DFT results

Task: estimate the mBEEF result for GaNbO4 (space group F-43m).
Answer: electron band mass 0.79 m_e

Task: estimate the PBEsol result for Ag2ZnGeS4 (space group I-42m).
Answer: Debye temperature from elastic wave velocities 259.7 K

Q: What does HSE06 give for Pb2GeSSe5 (space group #156) (cell parameters taken from Sn2GeSSe5)?
A: The theoretical bandgap energy is 0.00 eV.

Task: estimate the PBEsol result for Mg2CdS3 (space group #119).
Answer: theoretical bandgap energy 2.36 eV

Task: estimate the vdW-DF3-opt1 result for Pd2YGe2 (space group #139) (ε_[100] = +1%, uniaxial).
Answer: theoretical bandgap energy 0.00 eV

Task: estimate the r²SCAN result for Rb3NaAuICl2 (space group Pm).
Answer: wavenumber of the lowest-lying optical phonon at the Brillouin zone centre (negative if imaginary) 28.63 cm-1

Task: estimate the r²SCAN result for PdBaGe3 (space group #107).
Answer: basal-plane resistivity due to electron-phonon scattering at 300 K 18.39 micro-ohm cm, ρc (phonon-limited, 300 K) 34.81 micro-ohm cm, λ 0.472 and electronic mean free path at T = 300 K 7.928 nm

Q: What does HSE06 give for Cs2MgPbSe2S2 (space group C2)?
A: The theoretical bandgap energy is 2.31 eV.